{"compound": "HfZrO4", "space_group": "P21", "system": "N on O's site, an ordered alloy, on the 2a site with 2 Zr + 1 Hf + 1 O neighbours at a mean 2.21 Å", "method": "DD-RSH-CAM", "nearest-neighbour N–Zr distance, charge state -1 [Å]": 1.99, "displacement of N from the lattice site in charge state -1 [Å]": 0.03}